Calculations on TiO(C2O4)(OH)2²⁻ (aq) (square pyramidal, singlet, ligand bound by 2 carboxyl O; ligand, in any protonation state: oxalate) with ωB97M-V/SMD//B3LYP-D4 with 12 explicit outer waters yield a sum of IAO charges on the outer-shell water molecules of -0.50 e.
Calculations on [Fe(NCS)(H2O)5]2+ in water (octahedral, sextet, ligand bound by 1 N; ligand, in any protonation state: thiocyanate) with ωB97M-V/SMD//B3LYP-D4 with 12 explicit outer waters yield a sum of IAO charges on the outer-shell water molecules of 0.76 e.
With ωB97M-V/SMD//B3LYP-D4 with 12 explicit outer waters, we obtain for [Fe(CN)3(H2O)3]⁻(aq) (octahedral, quintet, ligand bound by 3 C; ligand, in any protonation state: cyanide) (remark: a species may have a lower form) a sum of IAO charges on the outer-shell water molecules of 0.04 e.
With ωB97M-V/SMD//B3LYP-D4 with 12 explicit outer waters, we obtain for [Zr(NO3)(OH)(H2O)5]2+ in water (dodecahedral, singlet, ligand bound by 2 O; ligand, in any protonation state: nitrate) a sum of IAO charges on the outer-shell water molecules of 0.72 e.
With ωB97M-V/SMD//B3LYP-D4 with 12 explicit outer waters, we obtain for aqueous [Fe(C3H4N2)(OH)(H2O)4]⁺ (octahedral, quintet, ligand bound by 1 ring N, protonated at ring N; ligand, in any protonation state: pyrazole) a sum of IAO charges on the outer-shell water molecules of 0.19 e.
With ωB97M-V/SMD//B3LYP-D4 with 12 explicit outer waters, we obtain for [Ce(C2H4NO2)(OH)(H2O)5]⁺ in aqueous solution (dodecahedral, doublet, ligand bound by 1 amine N and 1 carboxyl O; ligand, in any protonation state: glycinate) a sum of IAO charges on the outer-shell water molecules of 0.08 e.
Calculations on aqueous [Al(C2O4)2(H2O)2]⁻ (octahedral, singlet, ligand bound by 4 carboxyl O; ligand, in any protonation state: oxalate) with ωB97M-V/SMD//B3LYP-D4 with 12 explicit outer waters yield a sum of IAO charges on the outer-shell water molecules of -0.02 e.
With ωB97M-V/SMD//B3LYP-D4 with 12 explicit outer waters, we obtain for [Cu(C3H4N2)2]⁺ in aqueous solution (linear, singlet, ligand bound by 2 ring N, protonated at ring N ×2; ligand, in any protonation state: pyrazole) a sum of IAO charges on the outer-shell water molecules of 0.13 e.
With ωB97M-V/SMD//B3LYP-D4 with 12 explicit outer waters, we obtain for VO2F2(OH)²⁻ (aq) (TBPY-5 geometry, singlet spin state) a sum of IAO charges on the outer-shell water molecules of -0.48 e.
With ωB97M-V/SMD//B3LYP-D4 with 12 explicit outer waters, we obtain for aqueous [TiO(C3H4O4)(H2O)4]²⁺ (octahedral, singlet, ligand bound by 1 carboxyl O, protonated at carboxyl O ×2; ligand, in any protonation state: malonate) a sum of IAO charges on the outer-shell water molecules of 0.85 e.
With ωB97M-V/SMD//B3LYP-D4 with 12 explicit outer waters, we obtain for aqueous [In(C4H4O6)(H2O)4]⁺ (octahedral, singlet, ligand bound by 1 alcohol O and 1 carboxyl O, protonated at alcohol O and carboxyl O; ligand, in any protonation state: L-tartrate) a sum of IAO charges on the outer-shell water molecules of 0.33 e.
Calculations on [Ni(C2H2N3)(H2O)5]⁺ in aqueous solution (octahedral, triplet, ligand bound by 1 ring N; ligand, in any protonation state: 1,2,3-triazole) with ωB97M-V/SMD//B3LYP-D4 with 12 explicit outer waters yield a sum of IAO charges on the outer-shell water molecules of 0.21 e.
Calculations on [Hf(C2H2O3)(OH)2(H2O)3] in aqueous solution (pentagonal bipyramidal, singlet, ligand bound by 1 alcohol O and 1 carboxyl O; ligand, in any protonation state: glycolate) with ωB97M-V/SMD//B3LYP-D4 with 12 explicit outer waters yield a sum of IAO charges on the outer-shell water molecules of -0.06 e.
With ωB97M-V/SMD//B3LYP-D4 with 12 explicit outer waters, we obtain for [In(C6H5O7)(OH)(H2O)2]⁻(aq) (octahedral, singlet, ligand bound by 1 alcohol OH and 2 carboxyl O, protonated at coordinated alcohol O; ligand, in any protonation state: citrate) a sum of IAO charges on the outer-shell water molecules of -0.23 e.
With ωB97M-V/SMD//B3LYP-D4 with 12 explicit outer waters, we obtain for [Ti(C6H8N3O2)(OH)3] in aqueous solution (octahedral, singlet, ligand bound by 1 amine N, 1 carboxyl O and 1 ring N, protonated at ring N; ligand, in any protonation state: L-histidinate) a sum of IAO charges on the outer-shell water molecules of -0.19 e.
With ωB97M-V/SMD//B3LYP-D4 with 12 explicit outer waters, we obtain for [TeCl3(OH)(H2O)] in aqueous solution (square pyramidal, singlet) a sum of IAO charges on the outer-shell water molecules of 0.23 e.
Calculations on [Ru(NH3)4(H2O)2]2+ in water (S = 0 state in an octahedral environment) with ωB97M-V/SMD//B3LYP-D4 with 12 explicit outer waters yield a sum of IAO charges on the outer-shell water molecules of 0.25 e.
Calculations on aqueous [SiF2(OH)2(H2O)] (trigonal bipyramidal, singlet) with ωB97M-V/SMD//B3LYP-D4 with 12 explicit outer waters yield a sum of IAO charges on the outer-shell water molecules of 0.19 e.
Calculations on [TiO(H2P2O7)(H2O)3] in aqueous solution (octahedral, singlet, ligand bound by 2 phosphoryl O, protonated at phosphoryl O ×2; ligand, in any protonation state: pyrophosphate) with ωB97M-V/SMD//B3LYP-D4 with 12 explicit outer waters yield a sum of IAO charges on the outer-shell water molecules of 0.19 e.
With ωB97M-V/SMD//B3LYP-D4 with 12 explicit outer waters, we obtain for [NiCl2(H2O)4]⁺ in aqueous solution (doublet state, octahedral geometry) a sum of IAO charges on the outer-shell water molecules of 0.45 e.
Calculations on [Ru(C5H10NO2S)(H2O)3]2+ in water (octahedral, doublet, ligand bound by 1 amine N, 1 carboxyl O and 1 thioether S; ligand, in any protonation state: L-methioninate) with ωB97M-V/SMD//B3LYP-D4 with 12 explicit outer waters yield a sum of IAO charges on the outer-shell water molecules of 0.51 e.
With ωB97M-V/SMD//B3LYP-D4 with 12 explicit outer waters, we obtain for aqueous [Ni(C4H5NO4)(H2O)3] (octahedral, triplet, ligand bound by 1 amine N and 2 carboxyl O; ligand, in any protonation state: L-aspartate) a sum of IAO charges on the outer-shell water molecules of 0.02 e.
With ωB97M-V/SMD//B3LYP-D4 with 12 explicit outer waters, we obtain for [Ce(C3H3O4)(H2O)7]2+ in water (capped square antiprismatic, doublet, ligand bound by 2 carboxyl O, protonated at carboxyl O; ligand, in any protonation state: malonate) a sum of IAO charges on the outer-shell water molecules of 0.53 e.
Calculations on aqueous [Fe(CH3N5)(OH)(H2O)4]²⁺ (octahedral, sextet, ligand bound by 1 ring N, protonated at ring N; ligand, in any protonation state: 5-aminotetrazolate) with ωB97M-V/SMD//B3LYP-D4 with 12 explicit outer waters yield a sum of IAO charges on the outer-shell water molecules of 0.58 e.
Calculations on CuF3(OH)(H2O)²⁻ (aq) (square pyramidal, doublet) with ωB97M-V/SMD//B3LYP-D4 with 12 explicit outer waters yield a sum of IAO charges on the outer-shell water molecules of -0.66 e.
With ωB97M-V/SMD//B3LYP-D4 with 12 explicit outer waters, we obtain for [In(C2H2O2S)(H2O)4]⁺ in aqueous solution (octahedral, singlet, ligand bound by 1 carboxyl O and 1 thiol S; ligand, in any protonation state: thioglycolate) a sum of IAO charges on the outer-shell water molecules of 0.49 e.
With ωB97M-V/SMD//B3LYP-D4 with 12 explicit outer waters, we obtain for [Bi(C2H5O7P2)(OH)(H2O)4]⁻(aq) (pentagonal bipyramidal, singlet, ligand bound by 2 phosphoryl O, protonated at alcohol O and phosphoryl O; ligand, in any protonation state: 1-hydroxyethane-1,1-diphosphonate) a sum of IAO charges on the outer-shell water molecules of -0.26 e.
With ωB97M-V/SMD//B3LYP-D4 with 12 explicit outer waters, we obtain for [Cu(C4H13N3)(H2O)]⁺ in aqueous solution (roughly tetrahedral, singlet, ligand bound by 3 amine N; ligand, in any protonation state: diethylenetriamine) a sum of IAO charges on the outer-shell water molecules of 0.09 e.
Calculations on aqueous [MnCl3(H2O)3] (octahedral, quintet) with ωB97M-V/SMD//B3LYP-D4 with 12 explicit outer waters yield a sum of IAO charges on the outer-shell water molecules of 0.31 e.
With ωB97M-V/SMD//B3LYP-D4 with 12 explicit outer waters, we obtain for aqueous [Ru(P2O7)(H2O)4]⁻ (octahedral, doublet, ligand bound by 2 phosphoryl O; ligand, in any protonation state: pyrophosphate) a sum of IAO charges on the outer-shell water molecules of -0.06 e.
With ωB97M-V/SMD//B3LYP-D4 with 12 explicit outer waters, we obtain for aqueous [Mo(NH2OH)(H2O)5]³⁺ (octahedral, quartet, ligand bound by 1 O on N, protonated at amine N; ligand, in any protonation state: hydroxylamine) a sum of IAO charges on the outer-shell water molecules of 0.87 e.
With ωB97M-V/SMD//B3LYP-D4 with 12 explicit outer waters, we obtain for [Cr(C5H7O2)(H2O)4]2+ in water (octahedral, quartet, ligand bound by 2 carbonyl O; ligand, in any protonation state: acetylacetonate) a sum of IAO charges on the outer-shell water molecules of 0.62 e.